Calculated properties

Task: estimate the r2SCAN+rVV10 result for monoclinic (P21/c) Hf0.5Zr0.5O2 with Sn on 6.25% of the cation sites (clamped to the polar phase's (111) plane at -2% biaxial strain, in its own lowest orientation, one quasi-random Hf15Zr15Sn2O64 cell) (remark: not checked against measurements; the monoclinic phase is strongly distorted).
Answer: orientationally averaged static dielectric constant, clamped cell 21.0, clamped out-of-plane static permittivity, long axis ≈55° and twofold axis ≈55° from the film normal, normal within its acute angle 20.0, orientationally averaged ε$_∞$ 4.69, lowest principal static κ at fixed strain 15.3, intermediate principal static dielectric constant at constant strain 20.6 and highest principal static relative permittivity at constant strain 27.0

Q: What does r2SCAN+rVV10 give for aluminum and vanadium co-doped tetragonal-phase Hf$_{0.5}$Zr$_{0.5}$O$_2$ (P42/nmc), at 9.38% and 9.38% of cation sites, respectively (stress-free, one quasi-random Hf13Zr13Al3V3O64 cell) (remark: this method missed its lab check; the tetragonal cell is distorted, and is tetragonal only on average)?
A: The orientationally averaged static dielectric constant, clamped cell is 27.8, the lowest principal static κ at fixed strain is 18.4, the intermediate principal static dielectric constant at constant strain is 27.9 and the highest principal static relative permittivity at constant strain is 37.2.